DFT results

Compound & System & Theory & Length of the newly formed In-N bond in the product [Å] \\
\hline
hydroxylated bixbyite In2O3(111), with 3.4 bridging OH per nm² & reaction OH* + N2H4 → NHNH2* + H2O (surface group's replacement), 1.78 nm² cell & r2SCAN+rVV10 & 2.35 \\